Simulation summary

RPBE on r2SCAN geometries predicts that an extra Sn atom in amorphous Ni55W45 (relaxed from the largest voids, mean over sites) (remark: not checked against measurements; a learned potential made the glass) has a solution energy referenced to bulk Sn of 0.58 eV.
HSE06 ΔSCF on r2SCAN+rVV10 geometries gives a Cl atom (bonded to Al, and to Ga of the surface; one of 2 alike) of intact adsorbed AlCl3 on bare GaN(10-10) (coverage 1.01 per nm²) (remark: not checked against measurements; at best metastable, as a reacted form is lower) a ΔBE(Cl 2p3/2) vs. Cl bonded to Al in AlCl₃(g) of -2.47 eV.
r2SCAN on HSE06 geometries gives In on the Ga site paired with Fe on the Ga site in monoclinic Ga₂O₃ (charge +1, spin 2, on the Ga site with 6 O at a mean 2.00 Å and the Ga site with 6 O at a mean 2.00 Å, about C1 symmetry, nucleus: Ga with 6 O at 1.91 to 2.13 Å, 3.03 Å from the atom with the most spin) (remark: the ground state is unsure; the isotropic part lacks core polarization; in a test radical the isotropic part was over 25% off the all-electron value) a gallium-69 contact hyperfine constant of 10.2 MHz and a ⁶⁹Ga anisotropic hyperfine parameter b (A∥ = a + 2b) of 1.01 MHz.
PBE0-D3(BJ)/SMD//B3LYP-D4 gives SiGe etching by aqueous HF₂⁻ plus NH₄⁺ (cluster Ge(SiH₃)₂(OH)-SiH₃, Ge-Si bond broken) (1 M pre-complexed etchant, +3 explicit H2O, direct reaction, no adduct formed) (remark: this method missed its lab check; in ωB97M-V/SMD it lies below a neighboring minimum, so is no barrier from that side) a ΔG(TS2, 2 H transfers) vs. separated reactants at 25 °C of 150.0 kJ mol⁻¹.
LDA on r2SCAN+rVV10 geometries predicts that a shorted capacitor of wurtzite Al0.67Sc0.33N (0001) between Si-ended NiSi2(111) electrodes (8 cation planes thick, ordered alloy with zigzag chains of the rarer cation, fluorite-type NiSi2 strained to fit the film, abrupt single-domain model, polarized from bottom to top, with one N vacancy in the outermost layer at the top interface, one per 83 Å², neutral cell) (remark: not checked against measurements; includes a slide or shear of the stack) has a vacancy formation energy E_f (N₂ reference at 0 K, no correction) of 3.62 eV.
optB88-vdW on rev-vdW-DF2 geometries predicts that an ordered monolayer of the carboxylic acid C8H8O2 (R-COOH → RCOO* + ½ H2, R = benzyl) on clean iridium (111) surface (molecules packed at 4.49 per nm², 2 to a cell) (remark: not checked against measurements; a thicker slab probably binds a little more strongly) has an energy change per molecule on reaction of the gas with the uncoated surface (negative if energy is released) of -1.34 eV.
ωB97M-V/SMD//B3LYP-D4 with 12 explicit outer waters predicts that the reaction [AsO₂(H₃SiO₄)(OH)]⁻ + H₄SiO₄ ⇌ [AsO₂(H₃SiO₄)₂]⁻ + H₂O in aqueous solution (ligand, in any protonation state: silicate) (remark: not checked against measurements, and ωB97M-V/SMD's mean absolute error on binding constants is 2.5 log units) has a log K at 25 °C of -3.3 and a standard-state reaction Gibbs free energy (25 °C) of 18.8 kJ mol⁻¹.
DD-r2SCAN gives As on Al's site in alpha-Al2O3 in R-3c (net spin 1 μB at charge -3 and 0 μB at charge -4, in a metastable form at charge -4) (remark: one charge is never the lowest (negative U); an unsure charge correction) a transition level (4-/3-) above Ev of 8.49 eV and a transition level (4-/3-) below Ec of 1.65 eV.